Simulation summary

With r²SCAN, we obtain for BaAg₂In₅(011) surface (Immm) (In termination above Ag) an E_vac − EF of 4.30 eV.